We ran ωB97X-D3(BJ) on the insertion channel of the gas-phase SiF2 + HfI4 reaction leading to Hf(SiF2I)I3 (remark: the bond is only partly broken in the product) and found that its Hirshfeld charge of the hafnium atom in the product is 0.32 e and its Hirshfeld charge of the silicon atom in the product is 0.33 e.